formula & symmetry & system & method & remark & result \\
\hline
KEuO$_{2}$ & R-3m & - & r²SCAN & - & net magnetization 1.50 Bohr magnetons per atom \\
SnZnS2 & - & sheet & r2SCAN+rVV10 & doubtful & ionization potential 4.27 eV \\
MgIr$_{2}$Sn$_{2}$ & Pmmn & - & LDA & doubtful: it includes the strain energy of another functional's geometry & formation energy from the elements -0.34 eV per atom \\
CoCuNiSi$_{3}$ & R3m & - & BLYP & - & D(E) averaged from about 0.4 eV below to about 0.4 eV above E$_{F}$ 0.446 states/eV per atom \\
Mn3Fe3Co2 & P21/m & 2 + 2 superlattice & GGA-PBEsol & doubtful: the average over energy may be far from the value at the Fermi level itself, and can even change the other way & D(E) averaged from about 0.4 eV below to about 0.4 eV above E$_{F}$ 1.192 states/eV per atom \\
YLuGe$_{2}$ & Pmma & superlattice with a 1 + 1 repeat & SevenNet-0 (machine-learned potential) & - & mean atomic volume 22.3 Å³/atom \\
Cs$_{3}$CuAgI & P4/mmm & superlattice with a 1 + 1 repeat & r²SCAN & - & formation energy from the elements -0.42 eV per atom \\
ZrTiTe4 & C2/m & - & r2SCAN+D3(BJ) & - & D(E) averaged from about 0.4 eV below to about 0.4 eV above E$_{F}$ 0.387 states/eV per atom \\
SrCuGaN & P4/nmm & - & HSE12s & - & D(E) averaged from about 0.4 eV below to about 0.4 eV above E$_{F}$ 0.235 states/eV per atom \\
CaRu$_{2}$SiGe & I4mm & - & GGA-PBEsol & - & D(E) averaged from about 0.4 eV below to about 0.4 eV above E$_{F}$ 0.471 states/eV per atom \\
CsAuSeS & P2/m & superlattice with a 4 + 4 repeat & GGA-PBEsol & - & formation energy from the elements -0.61 eV per atom \\
Ti$_{2}$ON & P-62m & superlattice with a 1 + 1 repeat & r²SCAN & - & calculated electronic band gap 0.00 eV \\